Calculated properties

We ran HSE06 ΔSCF on r2SCAN+rVV10 geometries on a surface Hf atom (bonded to 6 O, and to Cl of the adsorbate; 1.6 Å below the adsorbate-free surface's top heavy atom; one of 2 alike) beside reacted SOCl2 (split into ClOS (on Hf and O) and Cl (on Hf)) on hydroxylated m-HfO2(-111) slab with 2.3 singly coordinated and 2.3 bridge-bonded OH groups per nm² of surface (adsorbate coverage of 0.76 per nm²) (remark: its lab check passed, but had no case like this; other products may be lower; less sure for a transition metal in a compound) and found that its Hf 4f7/2 binding energy shift relative to the substrate peak is 0.20 eV.